Calculated properties

hexagonal Pt<sub>2</sub>Si<sub>3</sub> (space group P6<sub>3</sub>/mmc) was studied in GGA-PBE, where its electronic density of states near the Fermi level (within about 0.2 eV) equals 0.291 states/eV per atom.

Within GGA-PBEsol, the (100) face of monoclinic ordered TiSi<sub>0.5</sub>Ge<sub>0.5</sub> (space group C2/m) (8.7-Å-thick slab) is found to have an electronic density of states near the Fermi level (within about 0.2 eV) of 0.759 states/eV per atom.

Within GGA-PBE, the (10-10) surface of GaSe (space group P63/mmc) (13.1 Å film) is found to have an electronic density of states near the Fermi level (within about 0.2 eV) of 0.355 states/eV per atom.

Within r²SCAN, tetragonal KIn<sub>2</sub>Ga<sub>2</sub> (space group I4/mmm) is found to have an electronic density of states near the Fermi level (within about 0.2 eV) of 0.246 states/eV per atom.

Within GGA-PBE, a (110) surface slab of AgCuNiSn (slab thickness of about 9 Å) is found to have an electronic density of states near the Fermi level (within about 0.2 eV) of 0.462 states/eV per atom.

The (110) face of tetragonal MgTaN<sub>2</sub> (space group P4/mmm) (4.4-Å-thick slab) was studied in r²SCAN, where its electronic density of states near the Fermi level (within about 0.2 eV) equals 0.262 states/eV per atom.

The (010) surface of Ta6CN5 (space group Amm2) (13.7 Å film) was studied in GGA-PBE, where its electronic density of states near the Fermi level (within about 0.2 eV) equals 0.321 states/eV per atom.

tetragonal NbSiAs (space group P4/nmm) was studied in GGA-PBE, where its electronic density of states near the Fermi level (within about 0.2 eV) equals 0.193 states/eV per atom.